Calculated properties

We ran DFT-r2SCAN on an O atom (bonded to 1 In and 2 Ga; 2.72 Å from the defect) at interstitial H (charge -1; as H on metal; nearest metals Ga at 1.6 Å, In at 2.3 Å, Ga at 3.0 Å, In at 3.1 Å and Ga at 3.2 Å) in amorphous InGaO_x (In/Ga = 1/5) (remark: not checked against measurements; a learned potential made the glass; usually not the lowest form at this charge; without the cell's charged background, about 0.2 eV higher per unit of positive charge; with the core hole its sign may differ) and found that its O 1s XPS binding energy shift (initial-state approximation) referenced to the mean of all O sites in the defect-free film is 0.26 eV and its ΔEB(O 1s, initial state) with respect to the same site in the defect-free cell is -0.17 eV.

We ran DFT-HSE06 on As-on-Ga substitution close to the Al2O3/In0.5Ga0.5As(001) interface, In0.5Ga0.5As cation-terminated (d = 0.6 Å into In0.5Ga0.5As, measured from interface 1 (Al2O3 on the upper, cation-terminated (001) face of In0.5Ga0.5As)) (remark: one site in one model; one charge is only metastable; this method missed its lab check) and found that its (0/-1) charge transition level above the VBM of In0.5Ga0.5As is 1.64 eV, its (0/-2) charge transition level above the VBM of In0.5Ga0.5As is 1.63 eV and its (-1/-2) charge transition level above the VBM of In0.5Ga0.5As is 1.62 eV.

When CH3CH(CH3)NH adsorbed on the Co/Si-terminated CoSi2(110) surface is calculated with rev-vdW-DF2 (remark: this method missed its lab check), the energy of formation from CH4(g), NH3(g) and H2(g) is 0.64 eV.

We ran DD-PBE0 on HSE06 geometries on a vacancy–In defect pair (Va_Ge–In_Ge) in diamond-cubic Ge (at the measured lattice, charge -2, spin 1/2, about C2h symmetry, nucleus: Ge with 3 Ge at 2.46 to 2.49 Å and 1 In at 2.83 Å, 3.74 Å from the atom with the most spin, mean of 2 alike) (remark: probably depends on the cell's size; sensitive to the k-mesh; rough, as it's sensitive to the k-mesh; the isotropic part lacks core polarization) and found that its a_iso(⁷³Ge) is 4.56 MHz and its anisotropic ⁷³Ge hyperfine coupling constant b (A∥ = a + 2b) is 0.10 MHz.

We ran optB86b-vdW on r2SCAN geometries on an interstitial Zn atom in tetragonal Ti2CN (I41/amd) (alloy with an ordered atomic arrangement) (remark: not checked against measurements) and found that its solution energy of Zn relative to bulk Zn is 7.97 eV.

We ran DFT-HSE06 on a Sr–C defect pair (Sr_Hf–C_O) in HfZrO4 (Pc) (polar orthorhombic phase, Hf and Zr in alternate (001) planes, charge -1, spin 1/2, on the O site with 2 Hf and 1 Zr at a mean 2.11 Å, about C1 symmetry, nucleus: Zr with 7 O at 2.05 to 2.30 Å, 3.55 Å from the atom with the most spin) (remark: the isotropic part lacks core polarization) and found that its axial hyperfine parameter b of ⁹¹Zr (defined by A∥ = a + 2b) is -1.28 MHz.

We ran r2SCAN+rVV10 on one triplet O2 molecule in a-SiOₓ (x = 1.5, Si44O66 model) (at one cell's bottleneck, in a ring of 7 Si and 7 O atoms, centred 2.32 Å from the nearest atom of the undisturbed glass, closest contact O to O 2.50 Å, at the transition state) (remark: the glass is a bond-switching model; the search can miss sites where the gas takes an electron or reacts) and found that its highest harmonic vibrational wavenumber of the guest in the rigid glass is 1610 cm⁻¹, its harmonic wavenumber ν̃ of the 2nd highest guest mode in a rigid glass matrix is 280 cm⁻¹, its 3rd highest harmonic frequency of the guest (host atoms fixed) is 260 cm⁻¹, its 4th highest harmonic frequency of the guest (host atoms fixed) is 170 cm⁻¹ and its 5th highest harmonic frequency of the guest (host atoms fixed) is 110 cm⁻¹.

We ran r2SCAN+rVV10 with HSE06 band edges on an interstitial F atom in galena (PbS) (under the most favourable growth conditions for the dopant, Δμ_F = -3.22 eV relative to the elemental phase) (remark: a lower state may be missing; not checked against measurements) and found that its energy of formation for net charge +1 with the electron chemical potential at the VBM is 1.68 eV, its energy of formation for net charge -1 with the electron chemical potential at the VBM is 0.91 eV and its defect formation enthalpy with the Fermi energy at midgap is 0.51 eV.

We ran DFT-PBEsol on antipolar orthorhombic (Pbca) ZrO2 with Ca on 3.12% of cation sites, compensating vacancies on 1.56% and uncompensated vacancies on 3.12% of O sites (fully relaxed, single Zr31CaO61 SQS) (remark: not checked against measurements) and found that its shortest lattice parameter of the pseudocubic cell is 5.025 angstrom, its intermediate pseudo-cubic cell parameter is 5.072 angstrom and its largest pseudocubic lattice parameter is 5.247 angstrom.

We ran r2SCAN+rVV10 on a C atom (in C5HF6O2; bonded to H and 2 C) of reacted hexafluoroacetylacetone (enol) (split into C5HF6O2 (on Y) and H (on O)) on hydroxylated bixbyite Y2O3(111) surface with 3.1 bridging OH groups per nm² (surface concentration Γ = 0.52 nm⁻²) (remark: other products may be lower) and found that its d(C–H) is 1.08 angstrom, its length of the C–C bond is 1.40 angstrom and its height above the topmost non-hydrogen atom of the adsorbate-free surface is 2.6 angstrom.

When the reaction CO* → C* + O* on Si-terminated NiSi2(111) precovered with 7.8 CO per nm² (slab cell with a surface area of 1.15 nm²) is calculated with rev-vdW-DF2 (remark: the layer has a lower arrangement that the search missed; the surface itself rearranges; the layer is metastable), the d(C–O) at the transition state for the bond being cleaved is 2.24 angstrom, the imaginary frequency of the transition state (magnitude, rigid slab) is 262 cm⁻¹, the q_Bader(ads) at the TS is -2.84 e and the E_ZPE(TS) − E_ZPE(IS) is -0.05 eV.

We ran DFT-HSE06 on Co on Zr's site in monoclinic ZrO2 (P21/c) (charge 0, spin 5/2, about C1 symmetry, nucleus: O with 1 Co at 2.14 Å and 2 Zr at 2.26 to 2.29 Å, 2.14 Å from the atom with the most spin) and found that its ¹⁷O A-tensor eigenvalue of smallest magnitude is 2.23 MHz, its ¹⁷O principal hyperfine coupling constant (middle by magnitude) is 10.3 MHz, its largest-magnitude principal value of the ¹⁷O hyperfine tensor is -66.6 MHz and its core-polarization contribution to the ¹⁷O isotropic hyperfine coupling constant is 23.5 MHz.